- Y2O2BrI (P4mm), sheet, 1 layer: MACE-MPA-0+D3(BJ) (machine-learned potential) formation energy -3.1 eV per atom
- Ni6InGa (P4/mmm), neutral Ga-on-In antisite, 32-atom cell: DFT (PBEsol) (remark: doubtful: a reported test of magnetic order or of stability may not show what is said of it) net spin moment of the cell 5.832 μB
- Ba<sub>2</sub>CaCu<sub>2</sub>ZnO<sub>6</sub> (P4/mmm), (101) face, 3.7 Å slab: WC surface energy 0.8 J/m²
- Zr<sub>4</sub>RhGa (I422), (100) face, 13.3 Å slab: DFT-LDA density of states within about 0.2 eV of the Fermi level 1.080 states/eV per atom
- ZrTiSn (P-62m), (10-10) face, 6.4 Å slab: DFT (PBEsol) work function 3.9 eV
- InGa<sub>2</sub>AlAs<sub>4</sub> (Pmm2), V<sub>Ga</sub><sup>0</sup> (site 3 of 3), 32-site supercell, all Δμ = 0 relative to the elemental phases: r2SCAN+D3(BJ)-ATM formation energy 3.8 eV
- Ag<sub>3</sub>AuGa<sub>3</sub> (Amm2): DFT (PBEsol) volume 17 Å³ per atom
- Rh<sub>2</sub>ZnIn<sub>5</sub> (P4<sub>2</sub>/m), (001) face, 3.6 Å slab: r2SCAN+rVV10 density of states within about 0.2 eV of the Fermi level 0.686 states/eV per atom